DFT results

Si(111) whose top-layer Si atoms each carry one H, etch step (*Si)GeH2Cl + HF(g) + H2O(g) → *SiH + GeH2ClF(g) + H2O(g) (HF breaking the last Ge-Si back bond, with H2O as the proton's relay), surface unit cell of 1.15 nm² by r2SCAN+rVV10 => zero-point correction to the activation barrier (from the adsorbed state) 0.00 eV, zero-point correction to the transition-state energy (relative to the separated reactants) 0.16 eV, zero-point correction to the co-adsorption energy of both molecules before reaction 0.16 eV, zero-point correction to the reaction energy (from the separated reactants to the separated products) 0.01 eV
near-interface Si dangling bond backed by three Si, Si<sub>2</sub>N<sub>2</sub>O on Si(001), 1.0 Å into the Si from interface 2, total charge 0, reaction: Si• + H2 → Si-H + H by r2SCAN+rVV10 (remark: one path at one site in one model; the released atom ends up bonded, not free; an end point may not be fully relaxed; the same calculation in HSE06 missed its lab check) => forward barrier 0.79 eV
Ru(0001), with a quarter layer of O in hcp hollows (2×2), surface Ru atom (bonded to 9 Ru, and to N of the adsorbate; 0.9 Å below the adsorbate-free surface's top heavy atom) beside intact adsorbed NO, coverage 0.99 per nm² by RPBE ΔSCF on r2SCAN+rVV10 geometries => core-level Ru 3d5/2 binding energy (from the Fermi level, calibrated to one measured line) 280.35 eV, core-level Ru 3d5/2 binding-energy shift (relative to the substrate's own line) 0.36 eV
oxygen interstitial (O_i) in a-InGaZnO<sub>4</sub> quenched at a rate of 270 K/ps, site forming a peroxide O–O dimer in charge state 0, first O bound to Zn (1.91, 1.98 Å), second to Ga (1.91 Å) and Zn (2.16 Å), Fermi energy at the conduction band edge, with respect to ½O<sub>2</sub> by DD-PBE0 (remark: a learned potential made the glass; not checked against measurements, and a related check on crystals missed; a single hole may be bound too weakly; one site in one model) => formation energy (charge -1) -0.48 eV
gaseous SiCl3(NHtBu), name: (tert-butylamino)trichlorosilane by PBE0-D3(BJ)//ωB97X-D3(BJ) (remark: not checked against measurements) => vertical ionization energy 9.23 eV, adiabatic ionization energy 8.69 eV, adiabatic electron affinity 0.32 eV, anion vertical detachment energy 2.46 eV
the gas-phase dissociative ionization e⁻ + RuOBr4 → RuOBr3 + Br⁺ + 2 e⁻ by PBE0-D3(BJ)//ωB97X-D3(BJ) (remark: not checked against measurements) => thermochemical threshold energy at 0 K 12.87 eV
dissociation of adsorbed CH<sub>3</sub>OH into CH<sub>3</sub>O* and H* on Si-terminated t-WSi<sub>2</sub>(112) (tetragonal) by harmonic transition-state theory on RPBE//rev-vdW-DF2 => log10 of the forward rate constant in s⁻¹ (200 °C) 9.1, log10 of the forward rate constant in s⁻¹ (300 °C) 9.7, log10 of the forward rate constant in s⁻¹ (400 °C) 10.2, log10 of the backward rate constant in s⁻¹ (300 °C, per site at unit coverages) -3.7, log10 of the reaction probability per collision from the gas (300 °C) -5.1
the reaction Ta(NH2)Cl5* + H* → Ta(NH2)Cl4* + HCl* on N-terminated ε-TaN(10-11) by harmonic transition-state theory on r2SCAN+rVV10//rev-vdW-DF2 (remark: the same calculation in rev-vdW-DF2 missed its lab check on barriers; only an estimate, as no saddle converged; a reactant or product has no intact minimum) => log10 of the forward rate constant in s⁻¹ (200 °C, per site at unit coverages) -25.7, log10 of the forward rate constant in s⁻¹ (300 °C, per site at unit coverages) -18.8, log10 of the forward rate constant in s⁻¹ (400 °C, per site at unit coverages) -14.0
gas-phase dissociation CoH(chd) → Co(chd) + H, chd: 1,3-cyclohexadiene by r2SCAN-D4//ωB97X-D3(BJ) (remark: not checked against measurements; a ground state's spin is unsure) => bond dissociation energy at 0 K 3.12 eV
the aqueous cleavage of the B-N bond of B(OH)2-NHB(NH2)2 (a cluster model of boron nitride) by water (helped by H3PO4), 3 further explicit waters, etchant at 1 mol/L, associative path by ωB97M-V/SMD//B3LYP-D4 (remark: this method missed its lab check) => electronic energy of the product complex relative to the separated reactants -94.1 kJ/mol
trigonal tellurium, substitutional B atom, chemical potentials referenced to the elemental phases by r2SCAN+rVV10 with HSE06 band edges (remark: an unsure finite-size correction; not checked against measurements) => formation energy with Fermi level in mid gap 2.35 eV, most stable charge with Fermi level in mid gap -1 e
a-SiO<sub>2</sub> with an OH site density of 4.1 sites/nm², reaction O-H* + HfCl4 → O-HfCl3* + HCl at a full inhibitor layer of butanoic acid (bound by nPrCOOH + OH* → C4H7O2* + H2O; 3.4 per nm²), less one molecule per cell,, 1.45 nm² surface unit cell by optB88-vdW//r2SCAN+rVV10 (remark: not checked against measurements; one patch of a glass that a learned potential made; the separated products may be too high; the slab has a lower form) => reaction energy (from the separated reactants to the separated products) -0.64 eV